First-principles data

Crystal  Space group  Method  Magnetization M [μB/atom]
Ni3Rh  Pm-3m  DFT (LDA)  0.50